otherwise chlorine-terminated Si(001) 2x1 surface, reaction Si2H6(g) → Si2H5* + H* (dissociative adsorption) at the two atoms of one dimer (bare Si and bare Si), 2.36 nm² surface cell | transition-state theory on RPBE//r2SCAN+rVV10 (remark: r2SCAN+rVV10 missed its lab check on barriers) | log10 of the rate in s⁻¹ per unoccupied site for gas-phase reactant at 1 Torr crossing the barrier at 400 °C: -1.6 | log10 of the rate in s⁻¹ per unoccupied site for gas-phase reactant at 1 Torr crossing the barrier at 600 °C: -0.8 | log10 of the rate in s⁻¹ per unoccupied site for gas-phase reactant at 1 Torr crossing the barrier at 800 °C: -0.3 | log10 of the rate in s⁻¹ per unoccupied site for gas-phase reactant at 1 Torr crossing the barrier at 1000 °C: 0.1